zinc blende silicon carbide, carbon–silicon divacancy, 3C polytype, charge -1, spin 1/2, about Cs symmetry, nucleus: C with 3 Si at 1.79 to 1.80 Å, 3.3 Å from the atom with the most spin, mean of 2 alike / PBEsol on HSE06 geometries / carbon-13 contact hyperfine coupling 33.1 MHz / axial component b of the carbon-13 hyperfine tensor (A∥ = a + 2b) 12.9 MHz / site spin magnetisation (Voronoi-cell integration) 0.153 electrons